crystal & case & theory & remark & mean N-In ICOHP (added N bonded to 2 In and 1 P, with at least one of those over 0.6 Å above it) [eV] & mean N-In bond order ICOBI (added N bonded to 2 In and 1 P, with at least one of those over 0.6 Å above it) & mean N-P ICOHP (added N bonded to 2 In and 1 P, with at least one of those over 0.6 Å above it) [eV] & mean N-P bond order ICOBI (added N bonded to 2 In and 1 P, with at least one of those over 0.6 Å above it) \\
\hline
N/InP(110) with 2.7 N atoms nm⁻² adsorbed on the originally clean surface & 1.47 nm² cell & r²SCAN+rVV10 & a rebuilt layer, which a real surface needn't reach; from a provisional projection & -3.91 & 0.58 & -11.92 & 1.30 \\